Computed values

According to LDA, HfTiPdCu (P4mm) (remark: doubtful) has a ⟨v_F⟩ of 3.732 10⁵ m/s.
At the r²SCAN+SOC level, Sc2HfGa (P4/mmm) (remark: doubtful) shows a ⟨v_F⟩ of 3.000 10⁵ m/s.
At the OFR2 level, In3Te (P4/mmm) shows a ⟨v_F⟩ of 8.984 10⁵ m/s.
According to r2SCAN, MgInSnBi (P4mm) (remark: doubtful) has a ⟨v_F⟩ of 9.116 10⁵ m/s.